Simulation summary

At the rev-vdW-DF2//r²SCAN+rVV10 level, the reaction [C6H5N]H* + Ru(EtCp)2 → [C6H5N]Ru(EtCp)* + EtCpH (Ru(EtCp)2 = bis(ethylcyclopentadienyl)ruthenium) at a full inhibitor layer of aniline (bound by aniline → C6H6N* + H*; 1.7 per nm²) on bare amorphous HfO2 (1.19 nm² cell) (remark: not checked against measurements; crowded by its periodic images; one patch of a glass that a learned potential made) shows an activation barrier (from the adsorbed state) of 3.27 eV. According to rev-vdW-DF2//r²SCAN+rVV10, the reaction F* + Hf(MeCp)2Me(OMe) → Me* + Hf(MeCp)2F(OMe) (Hf(MeCp)2Me(OMe) = methoxo(methyl)bis(methylcyclopentadienyl)hafnium) on non-crystalline SiO2 with an areal fluorine density of 4.1 atoms nm⁻² (1.45 nm² surface unit cell) (remark: r2SCAN+rVV10 missed its lab check on barriers; a lower path may exist; one patch of a glass that a learned potential made; the adsorbed molecule has a nearly broken bond; the slab has a lower form) has an activation barrier (from the adsorbed state) of 1.12 eV.